First-principles data

WC gives B4AlSb3As2 (Imm2) (+0.75% uniaxial strain along [001]) an average DOS within approximately ±0.2 eV of the Fermi level of 0.069 states/eV per atom.
mBEEF gives Ba2Au2Sn (Immm) (biaxially strained by -1.5% in the (100) plane) an average DOS within approximately ±0.2 eV of the Fermi level of 0.292 states/eV per atom.
GGA-PBEsol predicts that TaNb (Cmme) (in the TaW lattice) has an average DOS within approximately ±0.2 eV of the Fermi level of 1.328 states/eV per atom, an average Fermi velocity of 4.715 10⁵ m/s, a ħω_p (directional average) of 8.862 eV and a directionally averaged resistivity–mean free path product of 4.196 10⁻¹⁶ Ω m².
N12 predicts that CaRhF6 (R-3) has an average DOS within approximately ±0.2 eV of the Fermi level of 0.933 states/eV per atom, a spin polarisation in the vicinity of the Fermi level of -97.81 % and a highest spin moment of any atom of 0.663 Bohr magnetons.
HSE predicts that VIr2Rh (P4/mmm) has an average DOS within approximately ±0.2 eV of the Fermi level of 0.338 states/eV per atom, an average Fermi velocity of 6.665 10⁵ m/s, a G_H of 234.0 GPa, an E_Hill of 572.5 GPa, a C11 of 588.6 GPa and a C12 of 214.2 GPa.
N12 predicts that Hf2SnSb3 (P-4m2) (biaxially strained by +2.25% in the (100) plane) has an average DOS within approximately ±0.2 eV of the Fermi level of 0.353 states/eV per atom, a total energy per atom referenced to zero strain of 11.39 meV/atom and a mean in-plane stress (negative in compression) of 3.484 GPa.
WC gives InCuSn (F-43m) an average DOS within approximately ±0.2 eV of the Fermi level of 0.368 states/eV per atom and an average Fermi velocity of 11.59 10⁵ m/s.
HSE predicts that Lu2InSe (R-3m) has an average DOS within approximately ±0.2 eV of the Fermi level of 0.356 states/eV per atom and an average Fermi velocity of 6.387 10⁵ m/s.
r²SCAN predicts that ZrRuCuZn (Pmmm) has an average DOS within approximately ±0.2 eV of the Fermi level of 0.654 states/eV per atom, an average Fermi velocity of 3.887 10⁵ m/s, a ħω_p (directional average) of 4.782 eV and a directionally averaged resistivity–mean free path product of 10.00 10⁻¹⁶ Ω m².
r²SCAN gives Pt3Pd (Pm-3m) (in the Pt3Ag lattice) an average DOS within approximately ±0.2 eV of the Fermi level of 1.809 states/eV per atom, a ħω_p (directional average) of 7.397 eV and a directionally averaged resistivity–mean free path product of 4.532 10⁻¹⁶ Ω m².
HSE predicts that rock-salt TaC (Fm-3m) ((110) in-plane biaxial strain of +1.6%, no out-of-plane cell relaxation) has an average DOS within approximately ±0.2 eV of the Fermi level of 0.259 states/eV per atom, an average Fermi velocity of 11.62 10⁵ m/s, a total energy per atom referenced to zero strain of 14.32 meV/atom and a mean in-plane stress (negative in compression) of 12.58 GPa.
r2SCAN-L gives Mg3Pt2Au (P4/mmm) (biaxially strained by -0.75% in the (110) plane) an average DOS within approximately ±0.2 eV of the Fermi level of 0.257 states/eV per atom, a total energy per atom referenced to zero strain of 1.625 meV/atom and a mean in-plane stress (negative in compression) of -1.424 GPa.
AM05 predicts that HfMoNi6 (P-6m2) has an average DOS within approximately ±0.2 eV of the Fermi level of 0.728 states/eV per atom.
GGA-PBEsol gives Zr6GaSi (Pm-3) (on the lattice of Nb6GaSi) an average DOS within approximately ±0.2 eV of the Fermi level of 1.199 states/eV per atom.
vdW-DF-cx predicts that SrAgZnGa2 (I-4m2) has an average DOS within approximately ±0.2 eV of the Fermi level of 0.440 states/eV per atom.
GGA-PBEsol predicts that BaAu2Ga2 (I4/mmm) (under uniaxial strain of +2.25% in the [001] direction) has an average DOS within approximately ±0.2 eV of the Fermi level of 0.576 states/eV per atom, a total energy per atom referenced to zero strain of 1.394 meV/atom and a uniaxial stress (+ tensile, − compressive) of 0.852 GPa.